WSTe on PtSe2; r2SCAN+rVV10 with HSE06 band edges; conduction-band edge of WSTe above that of PtSe2: 0.952 eV
1L-gallium selenide/1L-hafnium trisulfide; r2SCAN+rVV10 with HSE06 band edges; conduction-band edge of GaSe above that of HfS3: 1.26 eV
1L-aluminum oxychloride/1L-palladium diselenide; r2SCAN+rVV10 with HSE06 band edges; conduction-band edge of AlOCl above that of PdSe2: 2.31 eV
1L-WSi2N4/1L-tin monosulfide; r2SCAN+rVV10 with HSE06 band edges; conduction-band edge of WSi2N4 above that of SnS: -0.0947 eV
1L-ZrSSe/1L-PtTeS; r2SCAN+rVV10 with HSE06 band edges; conduction-band edge of ZrSSe above that of PtTeS: 0.274 eV
1L-bismuth oxychloride/1L-tin selenide; r2SCAN+rVV10 with HSE06 band edges (remark: unreliable, as it has next to no gap); conduction-band edge of BiOCl above that of SnSe: -1.48 eV
1L-CH/1L-MoSi2N4; r2SCAN+rVV10 with HSE06 band edges; conduction-band edge of CH above that of MoSi2N4: 2.56 eV
1L-molybdenum disulfide/1L-germanium monosulfide; r2SCAN+rVV10 with HSE06 band edges; conduction-band edge of MoS2 above that of GeS: -0.984 eV